Simulation summary

[DFT (PBEsol)] C3N4Ti7 (I4mm, tetragonal), pressure: 4.5 GPa: volume = 9.4 Å³ per atom
[hybrid DFT (HSE06)] Ge3Si5 (Cmm2, orthorhombic), pressure: 4 GPa: calculated band gap = 0.91 eV
[DFT (PBEsol)] GeMg2O4Zn (P4mm, tetragonal), cell parameters taken from Mg2CdZnO4: mean distance to the nearest neighbour = 2.045 Å, mean distance from the Ge site to its 6 nearest neighbours = 2.254 Å
[DFT (PBEsol)] CoH3Zr (Cmcm, orthorhombic), +1.5% (001) biaxial strain: calculated band gap = 0.00 eV